{"compound": "CuIrLa2", "space_group": "Amm2", "method": "r2SCAN", "volume [Å³ per atom]": 24}
{"compound": "La3Sc5", "space_group": "Cmmm", "method": "r2SCAN", "volume [Å³ per atom]": 29}
{"compound": "Ge4La3Ru4", "space_group": "I-43m", "method": "r2SCAN", "volume [Å³ per atom]": 20}
{"compound": "Bi2Ni4Sb2Zr3", "space_group": "I-42m", "method": "r2SCAN", "volume [Å³ per atom]": 21}
{"compound": "Li4SnTl3", "space_group": "I4/mmm", "method": "r2SCAN", "volume [Å³ per atom]": 21}
{"compound": "GaInScZr", "space_group": "P4mm", "method": "r2SCAN", "volume [Å³ per atom]": 20}
{"compound": "Al4La2Pd3Si", "space_group": "P-4m2", "method": "r2SCAN", "volume [Å³ per atom]": 20}
{"compound": "HfNa8P4", "space_group": "Fd-3m", "method": "r2SCAN", "volume [Å³ per atom]": 24}
{"compound": "Ir3La2RhSi4", "space_group": "P-4m2", "method": "r2SCAN", "volume [Å³ per atom]": 18}
{"compound": "Cr2InO8Rb", "space_group": "C2/m", "method": "r2SCAN", "volume [Å³ per atom]": 17}
{"compound": "changchengite (BiIrS)", "method": "r2SCAN", "volume [Å³ per atom]": 20}
{"compound": "AgCa2In8", "space_group": "P4/mmm", "method": "r2SCAN", "volume [Å³ per atom]": 25}
{"compound": "Al9Cu3Mg", "space_group": "C2/m", "method": "r2SCAN", "volume [Å³ per atom]": 15}
{"compound": "TiCr6P4", "space_group": "P-6m2", "method": "r2SCAN", "volume [Å³ per atom]": 13}
{"compound": "Co4Ga4Sr3", "space_group": "I-43m", "method": "r2SCAN", "volume [Å³ per atom]": 20}
{"compound": "C9H13EuN4O9", "space_group": "P-1", "method": "r2SCAN+rVV10", "volume [Å³ per atom]": 9}
{"compound": "AlLa14Sn", "space_group": "P4/mmm", "method": "r2SCAN", "volume [Å³ per atom]": 35}
{"compound": "V4Rh3Ir", "space_group": "Pmc21", "method": "r2SCAN", "volume [Å³ per atom]": 13}
{"compound": "Br6GeMnTl2", "space_group": "R-3", "method": "r2SCAN+U+rVV10", "volume [Å³ per atom]": 30}
{"compound": "Au2Ba8RhSn", "space_group": "P2/m", "method": "r2SCAN", "volume [Å³ per atom]": 49}
{"compound": "CuMg3O4", "space_group": "Pm-3m", "method": "r2SCAN", "volume [Å³ per atom]": 9}
{"compound": "ZrCo3As2", "space_group": "C2/m", "method": "r2SCAN", "volume [Å³ per atom]": 14}
{"compound": "CaFe3Ge2", "space_group": "P6_3/mmc", "method": "r2SCAN", "volume [Å³ per atom]": 17}
{"compound": "F6HoKRb2", "space_group": "P2_1/c", "method": "r2SCAN", "volume [Å³ per atom]": 20}